{"formula": "NbO2", "sg": "Immm", "case": "element: Ca", "xc": "the filling of voids (a learned potential's choice of filling)", "calcium atoms accommodated per host formula unit": 0.17}